Calculated properties

We ran r2SCAN on orthorhombic Pd2Ni3Ir (space group Amm2) and found that its average distance d_avg from Pd to the 12 nearest atoms is 2.646 angstrom.